compound; system; theory; Bader charge of W [e]; Hirshfeld moment of W [μB]; net spin moment [μB]; shortest W-Mo distance [Å]; shortest W-S distance [Å]
free-standing monolayer 1H-MoS2 at 4% biaxial tension with two S vacancies, one in each face and as close as possible, plus one adsorbed W atom; in its adsorbed configuration; r2SCAN+rVV10; 0.32; 0.00; 0; 2.40; 2.65